Calculated properties

According to PET-MAD-S 1.6 (machine-learned potential), the (010) facet of VTlO3 (space group Pbcm, orthorhombic) (16.4 Å thick layer) has a surface formation energy of 0.27 J/m^2.
At the PBE level, Gd3InN (space group Pm-3m) shows a magnetization M of 4.28 μB/atom.
At the r2SCAN+rVV10 level, Ni3IrGeSi3 (space group Pm, monoclinic) shows a heat of formation of -0.48 eV/atom.
According to r2SCAN+rVV10, TaCrTe4 (space group Pmn2_1, orthorhombic) has a magnetization M of 0.49 μB/atom.
At the PBE+D4 level, the (010) facet of In2Ga2Sr (space group Imm2, orthorhombic) (7.3 Å thick layer) shows a density of states within about 0.2 eV of the Fermi energy of 0.571 states/eV per atom.
According to PET-OMAD-S (machine-learned potential), SnSiC2 (space group P3m1) has a K0 of 163 GPa.
At the PBE level, a (001) thin film of In (approximately 9 Å thick, with Ga on the outermost In sites) shows a work function of 3.94 eV.
At the LDA level, the (110) facet of PtSnS4 (space group Imma, orthorhombic) (7.6 Å thick layer) shows an electron affinity χ of 5.52 eV.
At the PET-OMAD-S (machine-learned potential) level, Sc5InN6 (space group P2/m) shows an atomic volume of 11.4 Å³ per atom.
According to PBE+rVV10L, the (10-10) facet of hcp Ru (space group P6_3/mmc, hexagonal) (4.7 Å thick layer) has a density of states within about 0.2 eV of the Fermi energy of 1.452 states/eV per atom.
According to LDA, Mo4Ta (space group I4/m, tetragonal) has a density of states within about 0.2 eV of the Fermi energy of 0.482 states/eV per atom.
At the PBEsol level, a neutral O interstitial in InCu3O2 (space group R-3m) (24-atom cell, from the pure elements) shows a formation energy of -1.19 eV.
According to PBEsol, a Ti dopant on a Co site (TiCo) in Co2ZnS4 (space group I4_1/amd, tetragonal) (substitution level 1/8) has an a of 6.753 Å, a c lattice constant of 9.523 Å, a mean dopant-site bond length (CN = 6) of 2.407 Å and a volumetric strain based on volume per atom of 1.709 %.
At the PBEsol level, the (11-20) facet of ordered Mg0.5Zn0.5O (space group P3m1, trigonal) (8.2 Å thick layer) shows a surface formation energy of 1.25 J/m^2.
At the PBE level, MoN2 (space group P63/mmc) shows a calculated maximum gap around the Fermi energy of 1.080 eV and a calculated energy gap between occupied and unoccupied states of 1.080 eV.
According to LDA, GaBAsN (space group Cm, monoclinic) (remark: doubtful: it includes the strain energy of another functional's geometry) has a heat of formation of -0.27 eV/atom.
At the HSE06 level, an isolated sheet of WPCl (remark: doubtful) shows an ionization potential (IP) of 6.85 eV.
According to MACE-MPA-0 (machine-learned potential), ordered Ta0.5Nb0.5P (space group P-6m2, hexagonal) (remark: without LO-TO splitting) has a top zone-centre optical mode of 251 cm⁻¹.
According to PBEsol, Al2InGaP4 (space group Pm) has an atomic volume of 21.5 Å³ per atom.
According to vdW-DF-C09, LiPbN (space group P42/mmc) has a density of states within about 0.4 eV of the Fermi energy of 0.249 states/eV per atom.
According to revPBE+D3(BJ), an isolated sheet of 1T-SnS2 (4-layer-thick film) has an electron effective mass m* of 0.40 m_e.
At the PBEsol+D3 level, beta-GaS (space group P6_3/mmc, hexagonal) shows a hole effective mass (harmonic mean over directions) of 0.387 m_e.
According to PBEsol, the (110) surface of zinc-blende CdTe (space group F-43m) (13.8 Å film) has an average nearest-neighbor distance ⟨dNN⟩ of 2.779 Å, a distance between the top and bottom atomic planes of the slab of 11.96 Å and a smallest interatomic separation of 2.762 Å.
At the PBE level, WGe2 (space group I4/mmm, tetragonal) shows an a of 3.341 Å, a c lattice constant of 8.288 Å, a D_calc of 11.81 g cm⁻³, an average nearest-neighbor distance ⟨dNN⟩ of 2.704 Å and a smallest interatomic separation of 2.695 Å. In the lab, it shows a = 3.32, c = 8.192 Å (MoSi2 type, Ge-rich limit of homogeneity range, quenched from 77 kbar synthesis, X-ray powder diffraction) and a density of 12.1 g/cm³ (MoSi2 type, X-ray density, Ge-rich limit of homogeneity range, X-ray powder diffraction).
According to PBE, the (110) facet of SnAgIn2 (space group P4/mmm, tetragonal) (4.7 Å thick layer) has a work function of 4.21 eV.
According to PET-OMAD-S (machine-learned potential), ordered Al0.75In0.25P0.25As0.75 (space group Pmm2, orthorhombic) has a polycrystalline transverse sound velocity of 2.902 km s⁻¹ and a Debye temperature (elastic) of 336.5 K.
At the revPBE level, filled skutterudite Fe4SrSb12 (remark: doubtful) shows a density of states within about 0.4 eV of the Fermi energy of 0.502 states/eV per atom and a near-EF spin polarization of -73.06 %.
According to revPBE, Co3NiB2 (space group Fmm2) has a magnetization M of 0.42 μB/atom.
At the SevenNet-l3i5 (machine-learned potential) level, the (111) facet of Pt3Cd (space group Pm-3m, cubic) (4.6 Å thick layer) shows a surface formation energy of 1.32 J/m^2.
At the r2SCAN level, the (11-20) surface of NaSn2As2 (space group R-3m) (4.1 Å film) shows a work function of 4.36 eV.
At the PBE level, a neutral Se-site vacancy (VSe) (site 2 of 2) in ordered CdS0.6Se0.4 (space group Cm, monoclinic) (30-atom supercell, elemental reference states) shows a formation energy of 2.62 eV.
According to PBE+D3(BJ), an isolated sheet of BiSbSeTe2 (space group R3m, rhombohedral) (3-layer-thick film) has an average nearest-neighbor distance ⟨dNN⟩ of 3.014 Å, a thickness d from the bottommost to the topmost atom of 26.89 Å and an average layer-to-layer distance of 9.873 Å.